Simulation summary

We ran r²SCAN-D4//PBE0-D3(BJ) on the gas-phase reaction P(CF3)3 → P(CF3)2 + CF3 and found that its bond dissociation enthalpy at 298 K is 265.7 kJ/mol. We ran CCSD(T)//PBE0-D3(BJ) on the gas-phase reaction Fe(CO)4(NH3) → Fe(CO)3(NH3) + CO (remark: a ground state's spin is unsure; the program warned about an electronic state; a large T1 diagnostic) and found that its bond dissociation enthalpy at 298 K is 132.3 kJ/mol. When the gas-phase reaction ReCp(CO)2(thf) → ReCp(CO)2 + THF (thf: tetrahydrofuran) is calculated with CCSD(T)//PBE0-D3(BJ) (remark: not checked against measurements), the bond dissociation enthalpy at 298 K is 132.6 kJ/mol. When the gas-phase reaction Zn(NHtBu)2 → Zn(NHtBu) + NHtBu is calculated with PBE0-D3(BJ) (remark: not checked against measurements), the bond dissociation enthalpy at 298 K is 315.4 kJ/mol and the reaction entropy at 298 K and 1 bar is 196 J/(mol K). We ran r²SCAN-D4//PBE0-D3(BJ) on the gas-phase reaction TiCl3(OSiH3) → TiCl2(OSiH3) + Cl and found that its bond dissociation enthalpy at 298 K is 415.4 kJ/mol. We ran ωB97M-V//PBE0-D3(BJ) on the gas-phase reaction GaH2(hmds) → GaH2 + hmds (hmds: bis(trimethylsilyl)amido) (remark: not checked against measurements) and found that its bond dissociation enthalpy at 298 K is 401.5 kJ/mol, its Gibbs energy of reaction at 298 K and 1 bar is 347 kJ/mol, its Gibbs energy of reaction at 500 K and 1 bar is 310 kJ/mol and its Gibbs energy of reaction at 700 K and 1 bar is 275 kJ/mol. When the gas-phase reaction SiH3Ph → SiH3 + Ph is calculated with ωB97M(2)//PBE0-D3(BJ) (remark: not checked against measurements), the bond dissociation enthalpy at 298 K is 414.7 kJ/mol. We ran PBE0-D3(BJ) on the gas-phase reaction SiCl4(PMe3) → SiCl4 + PMe3 (remark: not checked against measurements) and found that its bond dissociation enthalpy at 298 K is 31.8 kJ/mol and its reaction entropy at 298 K and 1 bar is 161 J/(mol K). We ran ωB97M-V//PBE0-D3(BJ) on the gas-phase reaction AlBr3 → AlBr2 + Br (remark: not checked against measurements) and found that its bond dissociation enthalpy at 298 K is 403.1 kJ/mol, its Gibbs energy of reaction at 298 K and 1 bar is 361 kJ/mol, its Gibbs energy of reaction at 500 K and 1 bar is 332 kJ/mol and its Gibbs energy of reaction at 700 K and 1 bar is 302 kJ/mol. We ran ωB97M-V//PBE0-D3(BJ) on the gas-phase reaction Ru(dmp)3 → Ru(dmp)2 + dmp (dmp: 3-dimethylaminopropyl) (remark: not checked against measurements) and found that its bond dissociation enthalpy at 298 K is 205.6 kJ/mol, its Gibbs energy of reaction at 298 K and 1 bar is 138 kJ/mol, its Gibbs energy of reaction at 500 K and 1 bar is 92 kJ/mol and its Gibbs energy of reaction at 700 K and 1 bar is 46 kJ/mol. We ran ωB97M(2)//PBE0-D3(BJ) on the gas-phase reaction GaMe2(NEt2) → GaMe2 + NEt2 (remark: not checked against measurements) and found that its bond dissociation enthalpy at 298 K is 339.9 kJ/mol. We ran ωB97M-V//PBE0-D3(BJ) on the gas-phase reaction AsMe2Ph → AsMe2 + Ph (remark: not checked against measurements) and found that its bond dissociation enthalpy at 298 K is 314.9 kJ/mol, its Gibbs energy of reaction at 298 K and 1 bar is 260 kJ/mol, its Gibbs energy of reaction at 500 K and 1 bar is 222 kJ/mol and its Gibbs energy of reaction at 700 K and 1 bar is 185 kJ/mol. When the gas-phase reaction Sn(iPr)4 → Sn(iPr)3 + iPr is calculated with ωB97M(2)//PBE0-D3(BJ), the bond dissociation enthalpy at 298 K is 262.6 kJ/mol. We ran CCSD(T)//PBE0-D3(BJ) on the gas-phase reaction SnCl2(C2H4) → SnCl2 + C2H4 (remark: not checked against measurements; a ligand is only loosely held) and found that its bond dissociation enthalpy at 298 K is 28.5 kJ/mol. We ran PBE0-D3(BJ) on the gas-phase reaction InEtCl2 → InCl2 + Et (remark: not checked against measurements) and found that its bond dissociation enthalpy at 298 K is 232.0 kJ/mol and its reaction entropy at 298 K and 1 bar is 177 J/(mol K). We ran r²SCAN-D4//PBE0-D3(BJ) on the gas-phase reaction MoCl5(C2H4) → MoCl5 + C2H4 (remark: this method missed its lab check) and found that its bond dissociation enthalpy at 298 K is 23.9 kJ/mol. When the gas-phase reaction GaMe2(hmds) → GaMe2 + hmds (hmds: bis(trimethylsilyl)amido) is calculated with ωB97M-V//PBE0-D3(BJ) (remark: not checked against measurements), the bond dissociation enthalpy at 298 K is 404.4 kJ/mol, the Gibbs energy of reaction at 298 K and 1 bar is 340 kJ/mol, the Gibbs energy of reaction at 500 K and 1 bar is 297 kJ/mol and the Gibbs energy of reaction at 700 K and 1 bar is 254 kJ/mol. When the gas-phase reaction AlF3(AsH3) → AlF3 + AsH3 is calculated with ωB97M-V//PBE0-D3(BJ) (remark: this method missed its lab check), the bond dissociation enthalpy at 298 K is 65.2 kJ/mol, the Gibbs energy of reaction at 298 K and 1 bar is 26 kJ/mol, the Gibbs energy of reaction at 500 K and 1 bar is -2 kJ/mol and the Gibbs energy of reaction at 700 K and 1 bar is -29 kJ/mol. We ran CCSD(T)//PBE0-D3(BJ) on the gas-phase reaction Si(CH2SiMe3)(OMe)3 → Si(OMe)3 + CH2SiMe3 and found that its bond dissociation enthalpy at 298 K is 411.8 kJ/mol. When the gas-phase reaction Mn(SiH3)(CO)5 → Mn(SiH3)(CO)4 + CO is calculated with CCSD(T)//PBE0-D3(BJ) (remark: a large T1 diagnostic), the bond dissociation enthalpy at 298 K is 191.6 kJ/mol. When the gas-phase reaction Zr(NMe2)3(dmp) → Zr(NMe2)3 + dmp (dmp: 3-dimethylaminopropyl) is calculated with ωB97M(2)//PBE0-D3(BJ) (remark: not checked against measurements), the bond dissociation enthalpy at 298 K is 345.3 kJ/mol. When the gas-phase reaction Ru(MeCp)2 → Ru(MeCp) + MeCp is calculated with ωB97M-V//PBE0-D3(BJ) in PySCF (remark: not checked against measurements; unsure, as CCSD(T) disagrees), the bond dissociation enthalpy at 298 K is 577.6 kJ/mol. When the gas-phase reaction MoCl5(NCMe) → MoCl5 + MeCN (NCMe: acetonitrile) is calculated with PBE0-D3(BJ) (remark: this method missed its lab check), the bond dissociation enthalpy at 298 K is 61.6 kJ/mol and the reaction entropy at 298 K and 1 bar is 149 J/(mol K). When the gas-phase reaction AlF2Cl → AlF2 + Cl is calculated with r²SCAN-D4//PBE0-D3(BJ) (remark: not checked against measurements), the bond dissociation enthalpy at 298 K is 477.6 kJ/mol. When the gas-phase reaction SiCl3(O2CH) → SiCl3 + O2CH is calculated with ωB97M(2)//PBE0-D3(BJ) (remark: not checked against measurements), the bond dissociation enthalpy at 298 K is 493.4 kJ/mol. When the gas-phase reaction PCl2(NEtMe) → PCl2 + NEtMe is calculated with ωB97M-V//PBE0-D3(BJ) (remark: not checked against measurements), the bond dissociation enthalpy at 298 K is 305.3 kJ/mol, the Gibbs energy of reaction at 298 K and 1 bar is 248 kJ/mol, the Gibbs energy of reaction at 500 K and 1 bar is 209 kJ/mol and the Gibbs energy of reaction at 700 K and 1 bar is 171 kJ/mol. We ran ωB97M-V//PBE0-D3(BJ) on the gas-phase reaction NiCl2(C2H4) → NiCl2 + C2H4 (remark: this method missed its lab check) and found that its bond dissociation enthalpy at 298 K is 57.8 kJ/mol, its Gibbs energy of reaction at 298 K and 1 bar is 21 kJ/mol, its Gibbs energy of reaction at 500 K and 1 bar is -5 kJ/mol and its Gibbs energy of reaction at 700 K and 1 bar is -30 kJ/mol. When the gas-phase reaction V(iBu)Cl3 → VCl3 + iBu is calculated with ωB97M(2)//PBE0-D3(BJ), the bond dissociation enthalpy at 298 K is 196.7 kJ/mol. We ran r²SCAN-D4//PBE0-D3(BJ) on the gas-phase reaction MoCl4(OH) → MoCl3(OH) + Cl and found that its bond dissociation enthalpy at 298 K is 242.6 kJ/mol. When the gas-phase reaction GaCl2(OMe) → GaCl(OMe) + Cl is calculated with ωB97M-V//PBE0-D3(BJ) (remark: not checked against measurements), the bond dissociation enthalpy at 298 K is 409.3 kJ/mol, the Gibbs energy of reaction at 298 K and 1 bar is 368 kJ/mol, the Gibbs energy of reaction at 500 K and 1 bar is 339 kJ/mol and the Gibbs energy of reaction at 700 K and 1 bar is 311 kJ/mol. When the gas-phase reaction TeMe(vinyl) → TeMe + vinyl is calculated with ωB97M(2)//PBE0-D3(BJ) (remark: not checked against measurements; spin-orbit coupling is treated only roughly), the bond dissociation enthalpy at 298 K is 265.4 kJ/mol. When the gas-phase reaction Ni(iPr-fmd)2 → Ni(iPr-fmd) + iPr-fmd (iPr-fmd: N,N'-diisopropylformamidinato) is calculated with PBE0-D3(BJ) (remark: not checked against measurements; a ground state's spin is unsure), the bond dissociation enthalpy at 298 K is 328.6 kJ/mol and the reaction entropy at 298 K and 1 bar is 235 J/(mol K).